{"compound": "Fr2CuAgTiTe4", "space_group": "C222", "method": "r²SCAN+D3(BJ)", "static k value": 9.1}
{"compound": "Rb2Li2SeTe", "space_group": "P4mm", "method": "MS-PBEl", "remark": "doubtful", "directional harmonic mean hole mass ⟨1/mh*⟩⁻¹ [m_e]": 0.958}
{"compound": "LuIn₂Ga₂N₅", "space_group": "Imm2, #44", "method": "PET-MAD-S 1.6+D3(BJ) (machine-learned potential)", "volume per atom [A^3/atom]": 13.8}
{"compound": "ZnAl₂GeN₄", "space_group": "I4̄2m, #121", "method": "PET-MAD-S 1.6 (machine-learned potential)", "lowest optical phonon frequency at Γ (imaginary shown as negative) [1/cm]": 197.7}
{"compound": "Mg₂Ge₄TeS₂Se₃", "space_group": "Cm, #8", "method": "TM", "remark": "doubtful: it includes the strain energy of another functional's geometry", "energy relative to the composition-weighted average of Mg₂Ge₄S₃Se₃ and Mg₂Ge₄Te₃Se₃ in their Cm forms [meV/atom]": 7.955}
{"compound": "CsNaCrCl6", "space_group": "P312", "method": "MVS", "mean density of states in a window of roughly ±0.2 eV centred on EF [states/eV per atom]": 0.873, "spin polarisation of the electronic states near the Fermi level [%]": 96.96, "largest local spin magnetic moment μ_spin [μB]": 2.467}
{"compound": "RbGeAs", "space_group": "P3m1, #156", "method": "PBEsol", "remark": "without LO-TO splitting", "maximum zone-center phonon frequency (no LO-TO splitting) [1/cm]": 251}
{"compound": "Cu₂Bi₂O₂SSe", "space_group": "P4mm, #99", "method": "LDA", "volume per atom [A^3/atom]": 16.2}